r2SCAN+rVV10 run on γ-InSe, F-for-Se substitution, at the 3a Wyckoff position with 3 In nearest neighbours, average distance 2.65 Å finished: shortest F–In bond length, q = -1 = 2.11 Å, off-centre displacement of the F atom at charge -1 = 0.91 Å
HSE06 run on bixbyite In₂O₃ [No. 206], F-for-O substitution finished: shortest F–In bond length, q = +1 = 2.23 Å, off-centre displacement of the F atom at charge +1 = 0.11 Å